With DFT (r2SCAN), we obtain for a (110)-oriented surface of Pt (platinum) (I4/mmm) (7.1-Å-thick slab) a ⟨dNN⟩ of 2.714 Å, a geometric slab thickness excluding atomic radii of 4.805 Å and a shortest interatomic distance of 2.714 Å.
With DFT (r2SCAN), we obtain for a (110)-oriented Sr5MgIn4 surface (P4/mmm) (5.7-Å-thick slab) a ⟨dNN⟩ of 3.432 Å, a geometric slab thickness excluding atomic radii of 3.754 Å and a shortest interatomic distance of 3.391 Å.
With DFT-PBEsol, we obtain for a (100) thin film of Ta3WMo2 (about 9 Å thick, orientation given in the ordered crystal's axes, with chromium in place of the outermost molybdenum) a ⟨dNN⟩ of 2.639 Å, a thickness excluding van der Waals radii of 6.858 Å and a first-neighbor distance from a substitutional site to the film's host atoms of 2.511 Å.
With DFT-PBEsol, we obtain for a (110) thin film of PdAu8 (≈12-Å-thick layer, film plane {100} in the underlying cubic frame, outermost Au exchanged for Pt) a ⟨dNN⟩ of 2.781 Å, a thickness excluding van der Waals radii of 9.840 Å and a first-neighbor distance from a substitutional site to the film's host atoms of 2.745 Å.
With DFT-PBEsol, we obtain for a (100)-oriented SrCeI4 surface (C2/c) (8.3-Å-thick slab) a ⟨dNN⟩ of 3.146 Å, a geometric slab thickness excluding atomic radii of 9.412 Å and a shortest interatomic distance of 3.096 Å.
Calculations on a (10-10)-oriented Pd6Sn2Si surface (P-62m) (6.0-Å-thick slab) with DFT (r2SCAN) yield a ⟨dNN⟩ of 2.529 Å, a geometric slab thickness excluding atomic radii of 4.211 Å and a shortest interatomic distance of 2.419 Å.
With hybrid DFT (HSE06), we obtain for a (110)-oriented Mg2SSe surface (I-42d) (8.2-Å-thick slab) a ⟨dNN⟩ of 2.425 Å, a geometric slab thickness excluding atomic radii of 6.507 Å and a shortest interatomic distance of 2.358 Å.
Calculations on a (010) film of Ni5Al (about 11 Å thick ({110} on the underlying cubic axes), with Co for the outermost Ni) with DFT-PBEsol yield a ⟨dNN⟩ of 2.416 Å, a thickness excluding van der Waals radii of 9.740 Å and a first-neighbor distance from a substitutional site to the film's host atoms of 2.388 Å.